Simulation summary

| Formula | Space group | System | Theory | Remark | Surface energy γ [J/m^2] |
|---|---|---|---|---|---|
| monoclinic In6P5As(1 0 0) surface | C2 | 18.8 Å film | PBEsol | - | 0.69 |
| tetragonal intermetallic MoCo3Ni4(1 0 0) surface | I4/mmm | 5.2 Å film | SevenNet-l3i5 (machine-learned potential) | - | 2.50 |
| rhombohedral intermetallic Sc3HfPd4(11-20) surface | R-3m | 11.6 Å film | SevenNet-0 (machine-learned potential) | - | 1.00 |
| rhombohedral intermetallic LaAg2Zn(11-20) surface | R-3m | 9.1 Å film | HSE06 | doubtful: it includes the strain energy of another functional's geometry | 0.90 |